DFT results

Q: What does r²SCAN give for Fe3GaCd2 [P4/mmm] (remark: doubtful: the cells may differ in a second way, such as a distortion that only some of them made, so their differences needn't come from the stated change)?
A: The max. atomic spin moment m_s is 3.007 μ_B and the atomic orbital magnetic moment (most magnetic element) is 0.052 μ_B.

Task: estimate the r²SCAN result for Co2CuPtPd2Si6 [Pm].
Answer: average Pd-site bond length (8 nearest neighbors) 2.597 Å